Simulation summary

[DFT (r2SCAN)] Mg2GeSiN4 (Pc), (011) surface (remark: may be polar): surface energy γ = 2.16 J m-2
[hybrid DFT (HSE06)] Cs2Mg(SeO4)2·6H2O (P21/c): calculated direct band gap = 6.19 eV, calculated electronic band gap Eg with SOC included = 6.18 eV
[DFT (r2SCAN)] LiSbO₃ (lithium antimonate) (Pnna, No. 52): calculated band-gap energy = 3.18 eV
[r2SCAN+D4] Y3ZnC3 (P4/mmm), (201) surface (remark: perhaps lowered by a distortion): surface energy γ = 1.48 J m-2
[DFT (r2SCAN)] TaTmGe (P4/nmm, No. 129): bulk modulus B = 120 GPa
[r2SCAN+rVV10] NbCsN₂ (Fd3̄m, No. 227): G = 33 GPa, elastic modulus = 91 GPa
[a search for hops corrected in HSE06 (with a learned potential, which alone relaxed some or all structures)] Al2MoO6 (P42/mnm) (remark: here with no correction for the supercell's size): Em (Cu_i, lowest-barrier path, HSE06) = 0.425 eV
[DFT (r2SCAN)] Hf3Cu4Si2 (P-62m), interstitial P: binding energy for single-P insertion = -1.17 eV, effective volume of one added phosphorus atom = 20.3 Å^3, net cell magnetic moment change ΔM for one added P atom = 0.00 μ_B
[DFT (r2SCAN)] CuNi₄Co₂ (R3̄m, No. 166) (remark: the magnetic order is undecided): net magnetization = 0.93 Bohr magnetons per atom
[r2SCAN+rVV10] In31WTe16S32 (Cm): formation energy = -0.58 eV atom⁻¹
[DFT (r2SCAN)] Bi15PdSc16S48 (P1): formation energy = -1.25 eV atom⁻¹
[DFT (r2SCAN)] Ti₄N (C2/m, No. 12), (311̄) facet: surface energy γ = 2.15 J m-2